r2SCAN + Landauer transport predicts that the (10-16)[1-210] symmetric tilt grain boundary in hcp Ti (remark: this method missed its lab check) has a specific resistance of 2.23 fΩ m², an average electron reflection coefficient of 60.2 % and a specific Landauer conductance (per unit area) of 0.2706 ×10¹⁵ S/m².

PBEsol on rescaled r2SCAN geometries predicts that the W_Al-O_i pair in Al₂Cu (space group I4/mcm, no. 140) (θ phase, 96-atom host supercell) (remark: not checked against measurements; the interaction reaches far, so further shells and periodic images may matter; only an order of magnitude, with no vibrational entropy) has a log₁₀ K_eq for the pairing reaction X + Y ⇌ XY at 100 °C (dilute limit, concentrations normalized per host atom) of 3.0 and a log₁₀ K_eq for the pairing reaction X + Y ⇌ XY at 400 °C (dilute limit, concentrations normalized per host atom) of 2.0.

RPBE predicts that aluminum substituted on a Ti site at the CSL interface between C54-type TiSi₂(001) and Si-terminated 3C-SiC(111) (1 solute per 0.59 nm², 3:7 surface-cell coincidence, twist 10.7°, SiC strain 1.6% and 1%, axes set so that a < b < c) (remark: the same calculation in r2SCAN missed its lab check; an idealized interface, with no sites tried inside the SiC; includes a transfer of charge that parted faces wouldn't have) has a solute-induced change in the work of separation per solute atom in the Rice-Wang model, solute on the SiC side after fracture (negative = embrittling) of -1.37 eV.

PBEsol predicts that the band of the symmetric Mo-F stretch of F bonded to three Mo (one mode per cell) at the reacting site before the step F* + SiF3* → SiF4 (earlier: SiF4 dissociates at its bond to F) on pristine Mo(110) (cell area 1.1 nm²) has a mean bond length ⟨r⟩ of the stretching bonds of 2.175 Å.

r2SCAN+rVV10 on r2SCAN geometries gives an extra Pd atom in hydrogenated amorphous silicon nitride (SiN:H) with 20% H (charge -1, Fermi level at mid-gap, mean over cells' lowest sites) (remark: not checked against measurements; the glass is a bond-switching model; the guest binds to a flaw of the glass in some cells) an incorporation energy with respect to bulk Pd of 1.88 eV and a solution energy with a gas-phase Pd atom as reference of -2.56 eV.

r2SCAN+rVV10 predicts that CO₂ adsorbate on F-modified α-cristobalite SiO₂(101) (F: 4.9 nm⁻²) (0.61 intact molecules per nm²) has a substrate deformation energy E_def,sub of 0.01 eV, an adsorbate contribution to the deformation energy of 0.00 eV, an interaction energy of the deformed adsorbate and surface of -0.25 eV, a ΔE_c,nl on adsorption (nonlocal dispersion term) of -0.12 eV, a zero-point energy change upon adsorption (ΔZPE) of 0.01 eV and a highest-frequency harmonic mode of the adsorbate of 2410 cm-1.

DD-PBE0 on HSE06 geometries predicts that Ru on Ga's site in wurtzite GaN (space group P63mc) (charge -1, spin 2, about Cs symmetry, nucleus: Ga with 4 N at 1.90 to 1.96 Å, 3.24 Å from the atom with the most spin, mean of 2 alike) (remark: the ground state is unsure; the isotropic part lacks core polarization) has a Fermi contact term for ⁶⁹Ga of 3.99 MHz and an anisotropic part (A∥ − a_iso)/2 of the ⁶⁹Ga hyperfine interaction of -0.57 MHz.

HSE06 predicts that the point defect Mnᵢ in zinc-blende Si₀.₅Ge₀.₅ (space group F4̄3m, no. 216) (an ordered alloy, charge +2, spin 5/2, about Td symmetry, nucleus: Ge with 4 Si at 2.40 Å, 4.91 Å from the atom with the most spin, mean of 4 alike) (remark: the isotropic part lacks core polarization) has a ⁷³Ge isotropic HF parameter a of -0.88 MHz and a b(⁷³Ge) (hyperfine tensor with A∥ = a + 2b) of -0.27 MHz.